First-principles data

## Q³ α-cristobalite SiO2(101) surface (4.9 SiOH nm⁻²), band of the O-H stretch of hydrogen-bonded OH bonded to Hf and Si (one mode per cell) at the reacting site after the step O-H* + HfI4 → O-HfI3* + HI, 1.6 nm² supercell
PBEsol results
remark: not checked against measurements; the product may have lower forms; rough, from few k-points
in-plane IR intensity per cell (x + y): 910 km/mol

## H/Si(001)-(2×1) (fully covered apart from the reacting sites), band of the antisymmetric deformation of GeH3 bonded to Ge (2 modes per cell) at the reacting site after the step Ge2H6(g) → Ge2H5* + H* (at the two atoms of one dimer (bare Si and bare Si)), 2.4 nm² supercell
PBEsol results
remark: not checked against measurements; the product may have lower forms
infrared intensity I⊥ (per cell, field perpendicular to the surface plane): 17 km/mol

## amorphous Si3N4 with 4.3 NH2 and 4.3 NH per nm², band of the antisymmetric N-H stretch of hydrogen-bonded NH2 bonded to Si (one mode per cell) at the reacting site before the step N-H* + Hf(NMe2)4 → N-Hf(NMe2)3* + HNMe2, 1.2 nm² cell
rev-vdW-DF2 results
remark: not checked against measurements; one small patch, and a learned potential made the glass
infrared intensity I⊥ (per cell, field perpendicular to the surface plane): 0.9 km/mol

## hydroxylated monoclinic HfO2(-111), with 2.3 terminal OH and 2.3 bridging OH per nm², band of the bend of OH bonded to two Hf (the lower in wavenumber of 2 such; 2 modes per cell) at the reacting site before the step O-H* + Si(nPr)Cl3 → O-Si(nPr)Cl2* + HCl, 1.3 nm² cell
r2SCAN+rVV10 results
remark: not checked against measurements
infrared intensity I⊥ (per cell, field perpendicular to the surface plane): 58 km/mol

## Si0.5Ge0.5(100), with OH on each dimer's Si and H on its Ge, on alternate sides of the row, band of the bend of GeH bonded to three Si (mixed with the bend of GeH bonded to two Ge and Si; 2 modes per cell), 1.2 nm² cell
rev-vdW-DF2 results
remark: not checked against measurements; one random arrangement of the alloy
infrared intensity I⊥ (per cell, field perpendicular to the surface plane): 1.6 km/mol

## pristine Mo(110), band of the rock of CH3 bonded to N (the 2nd highest in wavenumber of 4 such; one mode per cell) at the reacting site before the step NMe2* + H* → HNMe2 (earlier: HNMe2 dissociates at a bond to H), 1.1 nm² supercell
PBEsol results
remark: not checked against measurements
infrared intensity I⊥ (per cell, field perpendicular to the surface plane): 0.0 km/mol

## amorphous InGaZnO4 with 6.9 OH per nm², band of the bend of OH bonded to Ga (one mode per cell) at the reacting site after the step O-H* + O-AlCl2* → (O)2AlCl* + HCl (earlier: AlCl3 monomer binds at O-H and loses Cl as HCl), 1.2 nm² cell
PBEsol results
remark: not checked against measurements; one small patch, and a learned potential made the glass; other bonds also changed, which the equation doesn't show; the product may have lower forms; rough, from few k-points
in-plane IR intensity per cell (x + y): 97 km/mol

## Ru(0001), with a quarter layer of O in hcp hollows (2×2), band of the skeletal bend at N bonded to two C and Ti (mixed with the skeletal bend at Ti bonded to three N, two O and three Ru; 2 modes per cell) at the reacting site after the step Ti(NMe2)4 → Ti(NMe2)3* + NMe2*, 1.0 nm² cell
r2SCAN+rVV10 results
remark: not checked against measurements; the product may have lower forms
infrared intensity I⊥ (per cell, field perpendicular to the surface plane): 0.9 km/mol